[r2SCAN+rVV10 on rev-vdW-DF2 geometries] bare Au(111), ordered monolayer of the thiol C6HF5S (R-SH → RS* + ½ H2, R = pentafluorophenyl), 3.92 molecules per nm², 2 per cell (remark: this kind of calculation missed its lab check; without the metal adatoms that real thiolates bind; such changes were mostly too negative; without the herringbone reconstruction): work function shift relative to the uncoated surface = 0.38 eV
[optB88-vdW on rev-vdW-DF2 geometries] bare Mo(110), ordered monolayer of the phosphonic acid C11H25O3P (R-PO(OH)2 → RPO3H* + ½ H2, R = undecyl), 3.58 molecules per nm², 1 per cell (remark: this kind of calculation missed its lab check; such changes were mostly too negative; noisy by about 0.05 eV): work function shift relative to the uncoated surface = -1.93 eV
[r2SCAN+rVV10 on rev-vdW-DF2 geometries] bare α-Al2O3(0001), ordered monolayer of the thiol C11H24S (R-SH → RS* + H*, R = undecyl, H* on a surface anion), 3.41 molecules per nm², 2 per cell (remark: this kind of calculation missed its lab check; such changes were mostly too negative): work function shift relative to the uncoated surface, from the vacuum potential step in the absence of band bending = 1.06 eV
[r2SCAN+rVV10 on rev-vdW-DF2 geometries] adsorbate-free Cu(100) surface, ordered monolayer of the sulfonic acid C12H26O3S (R-SO3H → RSO3* + ½ H2, R = dodecyl), molecules packed at 4.51 per nm², 2 to a cell (remark: this kind of calculation missed its lab check; such changes were mostly too negative): work function shift relative to the uncoated surface = -1.19 eV